When rhombohedral ZrNi3 intermetallic [R-3m, no. 166] is calculated with r2SCAN meta-GGA, the absorption of a small sphere in water (400 to 700 nm) is 8.6 μm²/μm³ and the absorption of a small sphere in water (700 to 1350 nm) is 2.4 μm²/μm³. When monoclinic BrHMnO [C2/m, no. 12] is calculated with r²SCAN+U+rVV10, the electron mass within layers is 0.34 m_e, the electron density of states mass is 0.33 m_e, the effective density of conduction states at 300 K is 4.7e+18 per cm³, the distance to the next conduction band of its spin is 0.93 eV, the hole mass is 6.6 m_e and the hole mass within layers is 6.8 m_e. When Ba2Rh4InSn3 [P-4m2] is calculated with r2SCAN meta-GGA, the shear modulus is 26.6 GPa, the Young's modulus is 72.7 GPa, the Poisson ratio is 0.36, the density is 8.25 g/cm³, the hydrostatic bulk modulus is 89.7 GPa and the universal anisotropy index is 0.46. We ran r2SCAN meta-GGA on orthorhombic WNiRh intermetallic [Imm2, no. 44] and found that its states at the Fermi level per eV per atom of its element (W 5d) is 0.68, its states at the Fermi level per eV per atom of its element (Ni 3d) is 0.67 and its states at the Fermi level per eV per atom of its element (Rh 4d) is 0.42. We ran r²SCAN+rVV10 on monoclinic thallium gold neptunium telluride TlAuNpTe3 [P21/m, no. 11] and found that its energy of formation is -0.67 eV per atom. We ran r2SCAN meta-GGA on Ca(NH2)2 [P21/c] and found that its hole mass (along [101]) is 1.3 m_e, its hole mass (along b) is 1.3 m_e and its hole mass (along [10−1]) is 4.2 m_e. When orthorhombic lithium samarium germanide Li2Sm2Ge3 [Cmcm, no. 63] is calculated with r2SCAN meta-GGA, the plasma frequency is 2.07 eV, the rms Fermi velocity is 4.24 ×10⁵ m/s, the resistivity times mean free path is 53.1 ×10⁻¹⁶ Ω m², the lowest plasma frequency is 1.40 eV, the highest plasma frequency is 2.40 eV and the resistivity times mean free path along best axis is 39.1 ×10⁻¹⁶ Ω m². When orthorhombic potassium lutetium beryllium telluride KLuBeTe3 [Cmcm, no. 63] is calculated with r²SCAN+rVV10, the energy of formation is -1.16 eV per atom.